First-principles data

HISS gives a (110) film of intermetallic TiV₂Mo (~9 Å thick, outermost Ti replaced by Hf) a workfunction of 4.52 eV.

r²SCAN+rVV10 gives PdPS (palladium phosphide sulfide) (space group Pbcn, orthorhombic) a mean atomic volume of 18.1 Å3/atom.

r2SCAN predicts that Pb8SSe7 (space group Pmmm) has an a of 4.347 Å, a b of 8.695 Å and a cell length c of 12.33 Å.

HSE06 gives the (010) surface of Ba3NF3 (space group P21/m) (8.0 Å film) a CBM depth below vacuum of 1.01 eV.

r²SCAN+rVV10 gives a neutral native lithium interstitial in elpasolite-type K₂LiFeF₆ (space group Fm3̄m, cubic) (30-atom host supercell) a calculated largest spacing between adjacent energy levels near the Fermi level of 2.325 eV and a calculated occupied-unoccupied gap of 0.000 eV.

r2SCAN predicts that intermetallic Ca₃Pd₄Bi₂(001) surface (space group C2/m, monoclinic) (8.9-Å-thick slab) has a γ_surf of 0.81 J/m².

LDA gives intermetallic TiCoAl(010) surface (space group Cmcm, orthorhombic) (10.4-Å-thick slab) a workfunction of 4.05 eV.

r²SCAN+rVV10 gives intermetallic MoPd₂(0001) surface (space group R3̄m, rhombohedral) (20.2-Å-thick slab) a workfunction of 4.24 eV.

SevenNet-0 (machine-learned potential) gives Mg₂Cd₄SSe₅ (space group P1, triclinic) a GH of 14.82 GPa, a polycrystalline Young's modulus (Hill) of 40.08 GPa, a highest zone-center phonon frequency of the computed cell of 300.1 cm⁻¹, an excess enthalpy over a mechanical mixture of P31m Cd₆SSe₅ and P31m Mg₆SSe₅ of 1.714 meV/atom, a Poisson's ratio (Hill) of 0.353 and a longitudinal sound speed in the polycrystalline material of 3.792 km/s.

HSE06 gives a neutral zinc-on-calcium antisite defect in calcium zinc silicide Ca₂Zn₆Si₃ (space group P31m, trigonal) (33-atom host supercell) (remark: doubtful: the cell's symmetry or starting geometry may have kept it from a lower structure) a near-Fermi-level density of states (DOS, window half-width ≈ 0.4 eV) of 0.194 states/eV per atom.

r2SCAN gives intermetallic Pt₃Cu₂(110) surface (space group P4/m, tetragonal) (4.3-Å-thick slab) a γ_surf of 2.12 J/m².

TM predicts that the (100) facet of platinum silicide PtSi₂ (space group Pnnm, orthorhombic) (11.3-Å-thick slab) has a near-Fermi-level density of states (DOS, window half-width ≈ 0.2 eV) of 0.500 states/eV per atom.

HSE06 gives the (112̄0) facet of barium manganese tungsten oxide BaMnWO₆ (space group P312, trigonal) (7.6-Å-thick slab) a γ_surf of 0.85 J/m².

HSE12s predicts that the potassium sodium cadmium fluoride K₂NaCdF₆ (space group I4/m, tetragonal) has a near-Fermi-level density of states (DOS, window half-width ≈ 0.4 eV) of 0.513 states/eV per atom.

HSE06 predicts that Sn₂BiSbSe₅(010) surface (space group Cm, monoclinic) (5.8-Å-thick slab) has a calculated Eg (direct) of 1.642 eV.

PBEsol predicts that Mg₆STe₄Se (space group C2, monoclinic) (remark: doubtful) has a harmonic average of the effective mass of holes over crystal directions of 0.541 m₀.

r2SCAN gives O substituting for N in Ta4Al2CN (space group P-3m1) (1 in 4) an a of 3.011 Å, a cell length c of 14.28 Å, an avg. dopant–NN distance (6 neighbors) of 2.256 Å and a per-atom volume change ΔV/V0 of 0.110 %.

HSE06 gives a gallium substitutional on nickel in inverse spinel nickel ferrite (space group Imma, orthorhombic) (1 in every 4 substituted) (remark: doubtful) a calculated largest spacing between adjacent energy levels near the Fermi level of 1.556 eV, a calculated occupied-unoccupied gap of 0.000 eV, a net spin magnetisation per cell of 33 Bohr magnetons and a maximum local spin moment of 4.162 Bohr magnetons.

r2SCAN predicts that a (001) film of intermetallic NbRh (~11 Å thick, outermost Nb replaced by Zr) has a workfunction of 4.04 eV.

r²SCAN+SOC gives intermetallic Sc₅Ru₄Au(110) surface (space group P4/mmm, tetragonal) (9.1-Å-thick slab) (remark: doubtful: it includes the strain energy of another functional's geometry) a γ_surf of 1.93 J/m².

rMS-RPBEl gives intermetallic TiCrMnAl(110) surface (space group F4̄3m, cubic) (6.3-Å-thick slab) (remark: doubtful) a workfunction of 4.26 eV.

PBEsol gives a chlorine substitutional on iodine (next to 1 Ge) in K₂HgGeI₆ (space group R3, rhombohedral) (1 in every 24 substituted) (remark: doubtful: it relaxed to a cell whose proportions differ from the given one's by over 8%) an energy of substitution of -0.61 eV.

LDA gives a gallium substitutional on silicon (next to 3 Co, 3 Mo, 1 Ru and 3 Si) in molybdenum ruthenium cobalt silicide Mo₃RuCo₂Si₃ (space group P3m1, trigonal) (1 in every 12 substituted) (remark: doubtful: it includes the strain energy of another functional's geometry) an energy of substitution of 0.64 eV.

PBEsol gives a silicon substitutional on molybdenum in wolframite-type zinc molybdate (1 in every 4 substituted) a calculated occupied-unoccupied gap of 0.000 eV.